Computed values

hexagonal BNbNi (#189), cobalt-on-nickel substitution, 1/9 substitution by HSE06 → density of states within about 0.4 eV of the Fermi level 0.283 states/eV per atom, spin polarisation near the Fermi level -1.64 %, net spin moment of the cell 1.935 μB, largest spin moment on one atom 1.764 μB
tetragonal Br$_6$SeTl$_2$ (#87), neutral vacant selenium site, 36 atoms per supercell, pure elements as reference by r2SCAN → defect formation energy 2.51 eV
trigonal PdRh (#164) by r2SCAN+SOC (remark: doubtful: it includes the strain energy of another functional's geometry) → energy of formation 0.08 eV/atom
rhombohedral BaMnO$_8$S$_2$ (#148), neutral vacant oxygen site (3-fold site), 36-atom supercell by HSE06 → theoretical widest gap near the Fermi level 5.852 eV, theoretical gap between filled and empty levels 5.852 eV, net spin moment of the cell 15 μB, largest spin moment on one atom 4.453 μB
Zr4CN2O (Cmmm) by HSE06 → density of states within about 0.4 eV of the Fermi level 0.221 states/eV per atom, shear modulus (Hill average) 147.5 GPa, Young's modulus (Hill average) 367.5 GPa, highest zone-centre vibration of the computed cell 692.6 cm⁻¹, energy of mixing from Zr4C3O and Zr4N3O in the Cmmm structure -43.67 meV/atom, Poisson's ratio (Hill average) 0.245
tetragonal Fe$_2$Mn$_4$Ni$_3$Pt (#99) by PET-OMat-S (machine-learned potential) → shear modulus (Hill average) 51.21 GPa, Young's modulus (Hill average) 140.2 GPa, elastic constant C11 223.2 GPa, elastic constant C12 156.1 GPa, elastic constant C13 170.9 GPa, elastic constant C33 179.2 GPa
rhombohedral Ag$_5$Al$_2$(10$\bar{1}$1) surface (#166), 7.5 Å thick by PBEsol → work function 4.39 eV
rhombohedral AgBaZn$_2$(11$\bar{2}$0) surface (#160), 9.0 Å thick by r2SCAN → surface energy 0.70 J/m2
Sn4PtS9Se (P3m1), neutral Sn vacancy (site 3 of 4), 45-atom cell by r2SCAN+D3(BJ) → mean outward shift of the defect site's first shell of neighbours -0.235 Å, largest shift of a host atom 1.913 Å
tetragonal Ca$_3$Cu$_2$ (#127), platinum-on-copper substitution, 1/12 substitution by r2SCAN → lattice constant a 7.717 Å, lattice constant c 4.368 Å, mean distance from the doped site to its nearest neighbour 2.571 Å, change in volume per atom -0.556 %
tetragonal Cu$_2$GeTe$_4$Zn (#82), niobium-on-copper substitution (site 2 of 2), 1/8 substitution by r2SCAN (remark: doubtful: the moment doesn't fit the electron count, so bands are partly filled on this k-mesh) → theoretical gap between filled and empty levels 0.000 eV
rhombohedral HgS$_3$Te$_2$Zn$_4$ (#160) by OFR2 → theoretical band gap 0.20 eV